First-principles data

OH-functionalized amorphous SiO2 at 4.1 OH/nm², etch step (*O)2Si(OH)2 + HCOOH(g) → (*O)Si(OCHO)(OH)2 + *OH (HCOOH breaking the Si-O back bond; once the site has reacted with 1 H2O), Si site with initial Si-O bond lengths of 1.61, 1.63, 1.63 and 1.63 Å, cleavage of the 1.63 Å bond, 1.45 nm² surface cell / HSE06-D3(BJ)//r2SCAN+rVV10 with a CCSD(T) cluster correction (remark: not checked against measurements; one patch of a glass that a learned potential made; one site of one small amorphous model; the surface is metastable, as it has a lower form) / adsorption energy E_ads before reaction (negative = exothermic) -0.84 eV / energy change on forming the product from the separated reactants 0.04 eV
intralayer N interstitial in free-standing monolayer WSi2N4 / r2SCAN+rVV10 with spin–orbit coupling (remark: the same atoms are lower as another defect; an unsure charge correction; such values missed their lab check) / double acceptor level (-/2-) above Ev 2.70 eV / double acceptor level (-/2-) below Ec -0.48 eV / vacuum-referenced (-1/-2) charge transition level -2.51 eV
ALD surface step N2H4* + O* → NH2NH* + OH* on Ru(0001) with 9.8 nm⁻² of preadsorbed O, A = 1.02 nm² / harmonic transition-state theory on optB88-vdW//rev-vdW-DF2 (remark: the same calculation in rev-vdW-DF2 missed its lab check on clean surfaces' barriers; the layer rearranges into a higher form than its reference, and a lower one may exist) / log10 of the forward rate constant in site⁻¹ s⁻¹ at 200 °C and unit coverages 5.6 / log10 of the forward rate constant in site⁻¹ s⁻¹ at 300 °C and unit coverages 6.8 / log10 of the forward rate constant in site⁻¹ s⁻¹ at 400 °C and unit coverages 7.7 / log10 of the reverse rate constant in s⁻¹ at 300 °C, per site at unit coverages 5.3
CO at an selenium site in freestanding monolayer 2H-WSe2 / HSE06 / stable charge state at midgap Fermi level 0.00 e / upper limit of the stable charge-state range 0.00 e / minimum stable charge state -1 e
β-Si3N4(0001) with surface densities of 6.0 nm⁻² for NH2 and 6.0 nm⁻² for NH, band of the antisymmetric N-H stretch of weakly hydrogen-bonded NH2 bonded to Si (2 modes per cell) at the reacting site before the step N-H* + SiMe2(NMe2)2 → N-SiMe2(NMe2)* + HNMe2, simulation cell of 1.5 nm² / PBEsol (remark: not checked against measurements) / infrared intensity I⊥ (per cell, field perpendicular to the surface plane) 15 km/mol
substitutional oxygen impurity on a host site 4.5 Å below the stepped (211) face of rhodium, O moves off-site on relaxation / r2SCAN+rVV10 on rescaled rev-vdW-DF2 geometries (remark: the same calculation in rev-vdW-DF2 missed its lab check on pure metals; the slab may have a lower magnetic state) / ΔE for host + H2O(g) → host with O replacing one Rh + H2(g) + Rh(s) 3.63 eV
4H-SiC (P63mc), F on C's site, on the 2b site with 4 Si neighbours at a mean 1.88 Å / DD-RSH-CAM / shortest F–Si bond length, q = +2 1.80 Å / magnitude of the F displacement from its lattice site for defect charge +2 0.49 Å / shortest F–Si bond length, q = +1 1.74 Å / magnitude of the F displacement from its lattice site for defect charge +1 0.79 Å / shortest F–Si bond length, q = 0 1.64 Å / magnitude of the F displacement from its lattice site for defect charge 0 0.78 Å
reaction Ir(acac)* → Ir(CH3C(O)CC(CH3)O)* + H* on Ir(211), acac: acetylacetonate / optB88-vdW//rev-vdW-DF2 (remark: this method puts whole depositions too far uphill) / energy of reaction with all species adsorbed separately -0.22 eV
Mo(110) (clean surface), N atom (bonded to H and 2 C, and to Mo of the surface) of intact adsorbed pyrrole, surface coverage 0.89 nm⁻² / r2SCAN ΔSCF on r2SCAN+rVV10 geometries (remark: not checked against measurements) / core-level N 1s binding-energy shift (relative to N bonded to H and 2 C in gaseous pyrrole, after adding the adsorbate-free surface's work function) -1.76 eV / initial-state part of the N 1s shift (relative to N bonded to H and 2 C in gaseous pyrrole, after adding the adsorbate-free surface's work function) 1.25 eV / final-state (screening) part of the N 1s shift (relative to N bonded to H and 2 C in gaseous pyrrole, after adding the adsorbate-free surface's work function) -3.01 eV
α-Al2O3(0001) slab with a fluorinated surface holding 10.2 F per nm², reaction Al* + 3 F* + HI(g) → Al vacancy + AlF2I(g) + HF(g) at a top Al atom (originally bonded to 3 F and 3 O), rebuilt surface structure, A_cell = 1.37 nm² / HSE06-D3(BJ)//r2SCAN+rVV10 (remark: r2SCAN+rVV10 missed its lab check on which materials etch; the starting site has a lower form; the surface has many rebuilt forms, and lower ones may exist) / overall reaction energy per removed atom 4.75 eV
a-Ta2O5 with an OH site density of 4.7 sites/nm², reaction O-H* + SiMe3(NMe2) → O-SiMe3* + HNMe2 (SiMe3(NMe2) = (dimethylamino)trimethylsilane), cell footprint 1.27 nm², gas pressure set to 10 Pa / transition-state theory on r2SCAN+rVV10 (remark: not checked against measurements; one patch of a glass that a learned potential made; the slab has a lower form; with estimated vibrations) / Arrhenius activation energy for desorption of the gaseous product at 250 °C 0.33 eV / log10 A (s⁻¹) for desorption of the gaseous product at 250 °C 15.1 / log10 k in s⁻¹ for the product desorption step at 250 °C 12.0
[Ga(OH)(H2O)5]²⁺(aq), octahedrally coordinated, singlet spin state / B3LYP-D4/C-PCM with no outer waters / highest normal-mode frequency (harmonic) 3814 cm^-1
zinc-blende GeSi (F-43m), interstitial Fe, in the growth that favours it most, with chemical potentials relative to the elements of -0.84 eV for Fe / r2SCAN with HSE06 band edges (remark: a lower state may be missing; not checked against measurements) / formation energy at the VBM for charge state +1 2.39 eV / formation energy at the VBM for charge state 0 2.72 eV / formation energy with the Fermi level at midgap 2.72 eV
Al2O3 film on the Al0.25Ga0.75N(0001) substrate, O atom (bonded to 3 Al at 1.71 to 1.87 Å; 2.9 Å from the defect's centre; 5.1 Å into the amorphous Al2O3 from the interface at the Ga face (0001) of Al0.25Ga0.75N) at an O vacancy (charge +2; 4.8 Å into the amorphous Al2O3 from the interface at the Ga face (0001) of Al0.25Ga0.75N) in a stack / HSE06 ΔSCF (remark: atoms' shifts narrowly missed their lab check; one small model of the interface; the glass has partly ordered; includes a wider rearrangement of the stack) / O 1s chemical shift from the average binding energy in the bulk-like region of the amorphous Al2O3 in the absence of the defect 0.14 eV
reaction IrH2Cl(g) + e⁻ → IrHCl⁻(g) + H(g) / PBE0-D3(BJ)//ωB97X-D3(BJ) (remark: not checked against measurements; includes a large, rough spin-orbit shift) / thermochemical reaction threshold ΔE(0 K) 0.42 eV
gallium mononitride, nearest-neighbor Fe_Ga–H_i pair, charge 0, spin 2, about Cs symmetry, nucleus: N with 3 Ga at 1.92 to 1.94 Å and 1 Fe at 1.94 Å, 1.94 Å from the atom with the most spin / DD-PBE0 on HSE06 geometries / isotropic ¹⁴N hfcc 2.30 MHz / ¹⁴N anisotropic hyperfine constant b (A∥ = a + 2b) 0.55 MHz / ¹⁴N nuclear quadrupole coupling constant -1.26 MHz / spin density integrated over the atom's Voronoi cell 0.112 electrons
CsCl-type NiAl Σ3 (22-1)/(001)[1-10] asymmetric tilt grain boundary / RPBE (remark: not checked against measurements) / excess energy of the grain boundary per unit area 0.538 J m-2
polar Pca2₁ phase of ZrO2 with 12.5 cat.% Ti, (111) film with εxx = εyy = +2% in the film plane, one quasirandom Zr28Ti4O64 supercell, monodomain, index 1 for the long axis, index 3 for the polarization direction relative to fluorite / r2SCAN+rVV10 (remark: not checked against measurements; the polar phase is strongly distorted) / piezoelectric constant e33 -2.94 C/m² / piezoelectric constant e31 -4.20 C/m² / piezoelectric constant e32 -3.24 C/m² / piezoelectric constant e15 -0.50 C/m² / piezoelectric constant e24 0.76 C/m²
Ge(110)–GeO2 interface, O atom (bonded to 2 Ge at 1.74 Å with an angle of 143°; 5.6 Å into the amorphous GeO2 from the interface) in a stack / r2SCAN ΔSCF on HSE06 geometries (remark: atoms' shifts narrowly missed their lab check; one small model of the interface) / O 1s chemical shift from the average binding energy in the bulk-like region of the amorphous GeO2 0.07 eV
gaseous BeBr2, name: beryllium dibromide / ωB97X-D3(BJ) / vibrational wavenumber in the harmonic approximation (mode 1 out of 4, lowest first) 208 cm^-1 / vibrational wavenumber in the harmonic approximation (mode 2 out of 4, lowest first) 210 cm^-1 / vibrational wavenumber in the harmonic approximation (mode 3 out of 4, lowest first) 241 cm^-1 / vibrational wavenumber in the harmonic approximation (mode 4 out of 4, lowest first) 1013 cm^-1
GaAs (F-43m), Mn on Ga's site at the As core of the 30° Shockley partial, Burgers vector 1/6⟨112⟩, line along ⟨110⟩, glide plane (111), core structure: glide set, with its core atoms paired along the line, one defect per 16.0 Å of line / HSE06 on r2SCAN geometries (remark: the same calculation in r2SCAN missed its lab check in Si; includes the potential of a charged line, which depends on the cell) / Eb to the dislocation (Eb > 0 attractive), EF − E_VBM = 0.12 eV 0.66 eV / Eb to the dislocation (Eb > 0 attractive), EF − E_VBM = 0.93 eV 0.56 eV
gaseous WH2(CH3O)Cp / ωB97X-D3(BJ) / electric dipole magnitude 1.96 D
β-gallium sesquioxide (C2/m), nearest-neighbor F_O–V_Ga pair, charge +1, spin 3/2, on the Ga site with 4 O at a mean 1.84 Å and the O site with 3 Ga at a mean 1.91 Å, about Cs symmetry, nucleus: Ga with 6 O at 1.91 to 2.06 Å, 3.42 Å from the atom with the most spin, mean of 2 alike / r2SCAN on HSE06 geometries (remark: the ground state is unsure; the sign means little, as η is near 1) / ⁶⁹Ga nuclear quadrupole coupling eQV_zz/h 10.2 MHz
fcc Ag(111) with one adsorbed Ag atom per cell, A = 117 Å² per surface cell / LAK + Boltzmann transport (remark: the same calculation in r2SCAN missed its lab check) / fraction of drift momentum lost in surface scattering, 1 - p (0 if specular) 0.263 / dρ/d(1/t) per surface in the thick-film limit 4.08 μΩ cm nm / diffuse scattering cross section per defect 19.9 Å² / increase in ρt over the clean surface, normalized to 1 defect per nm² 3.09 μΩ cm nm